| formula | space group | system | functional | substitution energy E_sub [eV] |
|---|---|---|---|---|
| Pt-Hg compound PtHg2 | P4/mmm | substitutional Ag impurity at the Pt site (Ag_Pt), 1 in 8 | PBEsol | 0.54 |